[rev-vdW-DF2] the reaction Si2H6* + Cl* → SiH3SiH2* + HCl* on Si-terminated NiSi2(111) precovered with 8.7 Cl per nm², 1.15 nm² cell (remark: this method missed its lab check on clean surfaces' barriers; the surface itself rearranges; the layer rearranges into a higher form than its reference, and a lower one may exist; the barrier may be too high, as the path starts above the reactants' lowest state; a lower path, on which other bonds change too, may exist): Ea relative to separately adsorbed reactants = 2.61 eV, reverse activation energy relative to the separately adsorbed products = 1.99 eV
[HSE06-D3(BJ)//r²SCAN+rVV10] α-cristobalite SiO2(101) with single silanols (one OH per surface Si) at 4.9 per nm², reaction O-MoCl4* + H2O2 → O-MoCl3(OOH)* + HCl (co-reactant's ligand exchange; following O-H* + MoCl5 → O-MoCl4* + HCl; the grafted Mo is bonded to one O of the surface), slab model with a 1.63 nm² lateral cell (remark: r2SCAN+rVV10 missed its lab check on barriers; a lower path may exist; the saddle may be that of another motion): activation energy from the adsorbed state = 0.96 eV, ETS relative to separated reactants = 0.03 eV